Ag$_{2}$HgSnS$_{4}$ (I$\bar{4}$2m), neutral Hg vacancy (VHg), at the Hg-rich extreme; r2SCAN+rVV10; formation enthalpy 1.8 eV
ordered Ga$_{0.5}$Al$_{0.5}$N (Pmc2$_{1}$), neutral Ga vacancy (VGa), at the Ga-rich extreme; r2SCAN meta-GGA; formation enthalpy 7.5 eV
SnNbS$_{2}$ (P6$_{3}$/mmc), neutral Nb vacancy (VNb), at the Nb-rich extreme; r2SCAN meta-GGA; formation enthalpy 4.9 eV
chalcopyrite AgGaSe2 (I-42d), neutral Ag vacancy, Ag-rich; r2SCAN meta-GGA; formation enthalpy 0.7 eV
SrPdIn$_{4}$ (Cmcm), neutral In vacancy (VIn), In-rich chemical potential, lattice site 4c, frac. coords. [0, 0.57, 0.25]; r2SCAN meta-GGA; formation enthalpy 1.1 eV
Co2VAl (Fm-3m), neutral V vacancy, V-rich; r2SCAN meta-GGA (remark: ends as Co on V's site beside a vacancy of Co); formation enthalpy 3.1 eV
SbAs$_{3}$Se$_{6}$ (P2$_{1}$/m), neutral As vacancy (VAs), Wyckoff position 2e at (0.91, 0.25, 0.15), As-rich limit; r2SCAN+rVV10; formation enthalpy 1.3 eV
Ga$_{2}$GeO$_{5}$ (Cmcm), neutral Ge vacancy (VGe), at the Ge-rich extreme; r2SCAN meta-GGA; formation enthalpy 8.1 eV